Compound  Symmetry  experimental value  Method  E_form [eV atom⁻¹]
ordered Sc0.8Al0.2N  No. 31  -  r²SCAN  -2.04
Sr3YFeN4  P21  -  r²SCAN  -0.99
GaHf2O4  P1  -  r²SCAN  -3.17
MgCo2O3  No. 65  -  r2SCAN+U  -1.84
SrFeCuAs2  No. 156  -  r²SCAN  -0.57
NiSi2O5  No. 15  -  r2SCAN+U  -2.59
BaAgZnO3  No. 1  -  r²SCAN  -1.51
K2TiO2S  No. 63  -  r2SCAN+rVV10  -2.40
GeSbAsSe5  No. 33  -  r2SCAN+rVV10  -0.24
MgGa2SiAs4  No. 111  -  r2SCAN+rVV10  -0.36
Ti3FeC4  Cmmm  -  r²SCAN  -0.51
CoNiCu3  No. 166  -  r²SCAN  0.02
Th2Se3  Pmc21  Th2Se3 (Pnma): formation enthalpy -936 kJ/mol (298 K, static bomb calorimetry)  r²SCAN  -1.85
BaAuGaSe3  No. 129  -  r²SCAN  -0.98
Pd5Ag2Si3  No. 2  -  r²SCAN  -0.48
TiH  No. 216  -  r2SCAN+rVV10  -0.36
Ti2RuSi  No. 8  -  r²SCAN  -0.80
stannite Cu2HgSiTe4  I-42m  -  r2SCAN+rVV10  -0.13
Mo3GaC2  P63/mmc  -  r²SCAN  -0.10
Ba8MgCdSc2Ru2Mo2O24  Pmm2  -  r2SCAN+U+rVV10  -2.79
HgSiI2F6  P-1  -  r²SCAN  -2.22
BaNb2Co2As4  No. 53  -  r²SCAN  -0.62
Hf2SiAs3  No. 115  -  r²SCAN  -0.80
MgBe2N2  No. 164  -  r²SCAN  -1.21